[r2SCAN with semicore states] amorphous In-Zn oxide (In:Zn = 1:2), Zn atom (bonded to 4 O at 1.94 to 2.01 Å) (the lower in coupling of 2 such), defect-free, quenched sample 7 (remark: such values missed their lab check; a learned potential made the glass): zinc-67 quadrupolar coupling C_Q = -15.6 MHz
[DFT (r2SCAN)] amorphous multicomponent oxide with In, Ga and Zn cations in a mole ratio of 1:3:6, Zn atom (bonded to 5 O; to 4 O without the defect; 2.51 Å from the defect) at an O vacancy holding two H (charge +2; as one H on metal and a hydroxyl; the missing O was bonded to 2 Ga and 1 Zn; nearest metals Ga at 1.8 Å, Ga at 1.9 Å, Zn at 2.6 Å, Zn at 3.2 Å and Ga at 3.4 Å) (remark: such values missed their lab check; a learned potential made the glass): zinc-67 quadrupolar coupling C_Q = 10.0 MHz, EFG tensor asymmetry = 0.17
[DFT (r2SCAN)] amorphous Ga-Zn oxide (Ga:Zn = 1:1), Zn atom (bonded to 4 O; 3.89 Å from the defect) at an O vacancy with one H 2.2 Å away (charge -1; as H on metal; the missing O was bonded to 2 Ga and 2 Zn; the metals nearest to the vacant site are Ga at 1.4 Å, Ga at 1.6 Å, Zn at 2.1 Å, Zn at 2.6 Å and Zn at 2.7 Å) (remark: such values missed their lab check; a learned potential made the glass; metals trap two of the electrons): zinc-67 quadrupolar coupling C_Q = 34.7 MHz, EFG tensor asymmetry = 0.59
[r2SCAN with semicore states] amorphous Ga-Zn mixed oxide with a molar Ga-to-Zn ratio of 1:5, Zn atom (bonded to 4 O at 1.87 to 2.27 Å), pristine structure from quench run 7 (remark: such values missed their lab check; a learned potential made the glass): zinc-67 quadrupolar coupling C_Q = 40.2 MHz